Cd2NpO8Pa (Cmmm, #65) by r2SCAN → average volume per atom 14.4 A^3/atom
S12Ta7 (C2/m, #12) by r2SCAN+rVV10 → average volume per atom 18.6 A^3/atom
Ir6MoTi (P4/mmm, #123) by r2SCAN → average volume per atom 14.3 A^3/atom
YPbH (P-6m2) by r2SCAN → average volume per atom 20.2 A^3/atom